First-principles data

Crystal  Symmetry  System  Functional  Remark  Result
CsKO2  C2/c  neutral K vacancy, 32-atom cell  DSH  doubtful: the cell's symmetry or starting geometry may have kept it from a lower structure  calculated widest gap in the density of states around EF 2.285 eV; calculated highest occupied to lowest unoccupied eigenvalue gap 1.702 eV; largest on-site spin moment 0.263 Bohr magnetons
LaCuIrGe2  I-4m2  -  r²SCAN  -  mean density of states in a window of roughly ±0.4 eV centred on EF 0.604 states/eV per atom
CaScSe2  R-3m  -  PET-MAD-S 1.6 (machine-learned potential)  -  C44 53.94 GPa; VRH Poisson's ratio 0.254; polycrystalline longitudinal sound velocity 5.200 km/s; transverse sound velocity vt of the polycrystalline aggregate 2.988 km/s; θD^el 348.1 K
FePtNi  C2  -  r²SCAN  -  atomic volume 12.8 A^3/atom
AlNbCN  P3m1  substitutional boron on the carbon site, site fraction 1/9  GGA-PBEsol  doubtful: this method may have relaxed the cell to another structure than the given one  mean density of states in a window of roughly ±0.4 eV centred on EF 0.466 states/eV per atom
Pt2B  P63/mmc  (10-11) surface, 7.3 Å thick film  HSE  doubtful  mean density of states in a window of roughly ±0.2 eV centred on EF 0.268 states/eV per atom
ZrRhCuIn  F-43m  (110) surface, 11.3 Å film  LDA  -  mean density of states in a window of roughly ±0.2 eV centred on EF 0.689 states/eV per atom
MnCo2Al4  R-3m  neutral aluminum self-interstitial, relative to the pure elements, supercell of 42 atoms  GGA-PBEsol  -  ΔEf 0.68 eV
Sc6ZnSe5  C2/m  (010) surface, 11.4 Å thick film  HSE  -  calculated bandgap energy 0.00 eV
Zr3Nb2N5  C2/m  (110) surface, 12.0 Å thick film  r²SCAN  -  mean density of states in a window of roughly ±0.2 eV centred on EF 0.324 states/eV per atom
La6Sb5Se  C2/m  substitutional yttrium on the lanthanum site (site 1 of 2), site fraction 1/18  GGA-PBEsol  -  ΔE_sub 0.25 eV
Ca3Pd2Au  Cmmm  -  GGA-PBEsol  -  mean density of states in a window of roughly ±0.2 eV centred on EF 0.311 states/eV per atom; GH 26.51 GPa; Hill-averaged Young's modulus 69.51 GPa; VRH Poisson's ratio 0.311; polycrystalline longitudinal sound velocity 3.767 km/s; transverse sound velocity vt of the polycrystalline aggregate 1.973 km/s
InAl4Sb5  I-4  (100) surface, 14.8 Å film  HISS+SOC  doubtful: it includes the strain energy of another functional's geometry  surface energy 1.09 J m-2
Mg3Cd3S2Te4  P1  Cl substituting for S (next to 2 Cd and 2 Mg), 1 in 6  MACE-MPA-0 (machine-learned potential)  -  ΔE_sub -0.18 eV
La2AgP2O  C2/m  (110) surface, 4.0 Å thick film  r²SCAN  -  calculated direct gap Eg,dir 0.870 eV
Pt4CuGa  C2/m  -  GGA-PBEsol  -  frequency of the lowest Γ-point optical mode (negative values denote imaginary frequencies) 68.04 1/cm
Ca2HfO4  Pbam  (100) surface, 14.2 Å thick film  mTASK  -  IP 5.43 eV
TaW4Mo  P-3m1  -  EAM (force field)  -  K0 277 GPa
Ti4CrAlN2  P-6m2  neutral antisite chromium on the aluminum sublattice, 32-site supercell  r²SCAN  -  mean density of states in a window of roughly ±0.4 eV centred on EF 0.578 states/eV per atom; spin polarisation in the vicinity of the Fermi level 14.22 %; largest on-site spin moment 3.426 Bohr magnetons
Ta3MoC4  Pm-3m  -  HSE  -  mean density of states in a window of roughly ±0.4 eV centred on EF 0.323 states/eV per atom
Mg4MnPd5  P4/mmm  -  GGA-PBEsol  not the ground state  magnetic moment 0.43 μB per atom
Tb2Co2Al  Immm  (100) surface, 4.0 Å thick film  GGA-PBEsol  -  calculated bandgap energy 0.00 eV
MgCd2O3  Cc  (010) surface, 15.6 Å thick film  r²SCAN  -  CBM depth below vacuum 4.51 eV
ZrGeSSe3  Cmc21  -  SG4  -  calculated bandgap energy 0.63 eV